[HSE06] Ge vacancy (V_Ge) near the interface of a coherent Si0.5Ge0.5 film on Si(001), 2.1 Å into the Si0.5Ge0.5 from interface 1, at a site bonded to 2 Ge + 2 Si (remark: one site in one model; this method missed its lab check): isotropic 73Ge hyperfine splitting constant of the atom bearing the most spin density, in the -1 charge state = -183.2 MHz